Calculated properties

ordered Ca3Ga0.5Al0.5 (space group I4/mmm) / r²SCAN / ωp: 4.04 eV / √⟨v_F²⟩: 5.38 ×10⁵ m/s / ρλ: 17.4 ×10⁻¹⁶ Ω m² / ħω_p,min: 3.81 eV / largest principal value of ωp: 4.47 eV / ρλ product along the best axis: 14.0 ×10⁻¹⁶ Ω m²
Nb3Ru5B2 (space group P4/mbm) / r²SCAN / ωp: 2.72 eV / √⟨v_F²⟩: 4.31 ×10⁵ m/s / ρλ: 31.6 ×10⁻¹⁶ Ω m² / ħω_p,min: 1.26 eV / largest principal value of ωp: 4.36 eV / ρλ product along the best axis: 13.8 ×10⁻¹⁶ Ω m²